- RbCO2N4 (C2/c), start: HSE06: G₀W₀@HSE06 (with r²SCAN's spin-orbit coupling added) smallest direct quasiparticle gap from G0W0 on top of HSE06, including SOC 4.46 eV, minimum direct gap minus fundamental gap (G0W0 on HSE06, with spin-orbit coupling) 0.03 eV
- ordered Mg0.25Hg0.75Se (P-43m), start: HSE06: G₀W₀@HSE06 (with r²SCAN's spin-orbit coupling added) smallest direct quasiparticle gap from G0W0 on top of HSE06, including SOC 0.92 eV, minimum direct gap minus fundamental gap (G0W0 on HSE06, with spin-orbit coupling) 0.00 eV
- B1 strontium oxide, start: HSE06: G₀W₀@HSE06 (with r²SCAN's spin-orbit coupling added) smallest direct quasiparticle gap from G0W0 on top of HSE06, including SOC 6.17 eV, minimum direct gap minus fundamental gap (G0W0 on HSE06, with spin-orbit coupling) 0.11 eV
- CdInAsS (R3m), start: HSE06: G₀W₀@HSE06 (with r²SCAN's spin-orbit coupling added) smallest direct quasiparticle gap from G0W0 on top of HSE06, including SOC 1.06 eV, minimum direct gap minus fundamental gap (G0W0 on HSE06, with spin-orbit coupling) 0.00 eV